DFT results

PET-OMat-S (machine-learned potential) gives GaCuAg (Cc) a bulk modulus K of 91 GPa.

PBEsol gives AlVO$_{4}$ (aluminum vanadate) (Cmcm) a bulk modulus K of 114 GPa.

PBEsol predicts that Cu$_{2}$BeBrCl$_{3}$ (Cm) has a bulk modulus K of 33 GPa.

PET-OMat-S (machine-learned potential) predicts that Ga$_{2}$InSbAs$_{2}$ (Cm) has a bulk modulus K of 50 GPa.

PBEsol gives Cd$_{3}$CaO$_{4}$ (Pmmm) a bulk modulus K of 136 GPa.

SevenNet-l3i5 (machine-learned potential) gives La2Ni2GeAs (P-6m2) a bulk modulus K of 94 GPa.

LDA gives PdKCsCl$_{4}$ (Pmmm) a bulk modulus K of 20 GPa.

PET-OMat-S (machine-learned potential) predicts that Cd$_{3}$Be$_{2}$Te$_{5}$ (I$\bar{4}$m2) has a bulk modulus K of 43 GPa.

PET-OMat-S+D3(BJ) (machine-learned potential) gives AgLuS$_{2}$ (C2) a bulk modulus K of 75 GPa.

r²SCAN predicts that Mg$_{4}$BaGe$_{3}$ (P4/mmm) has a bulk modulus K of 52 GPa.

PET-OMat-S (machine-learned potential) predicts that ordered La$_{2}$PtSi$_{2.5}$Ge$_{0.5}$ (Fmm2) has a bulk modulus K of 88 GPa.

PBEsol gives Al$_{4}$Ni$_{3}$Cu (Cmmm) a bulk modulus K of 163 GPa.

rVV10 gives ordered SbSeBr$_{0.25}$Cl$_{0.75}$ (P3m1) a bulk modulus K of 28 GPa.

PBEsol gives GaNi$_{2}$Ta$_{2}$ (Cmmm) a bulk modulus K of 206 GPa.

PBEsol predicts that ordered Ga$_{0.2}$Al$_{0.8}$P (Imm2) has a bulk modulus K of 87 GPa.

PBEsol gives SrFe2S4 (I4/m) a bulk modulus K of 37 GPa.

r²SCAN predicts that RuHf$_{2}$Ta$_{2}$ (I4/mmm) has a bulk modulus K of 149 GPa.

PBEsol predicts that KNaTeBr2Cl4 (C2) has a bulk modulus K of 11 GPa.

PET-OMAD-S (machine-learned potential) gives NbZr$_{5}$C$_{2}$N$_{4}$ (P$\bar{6}$m2) a bulk modulus K of 226 GPa.

MACE-MPA-0 (machine-learned potential) gives Cu$_{2}$LaSi (R$\bar{3}$m) a bulk modulus K of 77 GPa.

PBEsol gives Ti$_{2}$YN$_{3}$ (P$\bar{3}$m1) a bulk modulus K of 246 GPa.

PET-OMAD-S (machine-learned potential) predicts that WMo$_{2}$Ta$_{6}$Ti$_{3}$ (Immm) has a bulk modulus K of 166 GPa.

r²SCAN gives Al$_{2}$InAs$_{3}$ (I$\bar{4}$m2) a bulk modulus K of 70 GPa.

PET-OMat-S (machine-learned potential) predicts that ordered MnCoHf$_{0.5}$Zr$_{0.5}$Si$_{2}$ (C222) has a bulk modulus K of 174 GPa.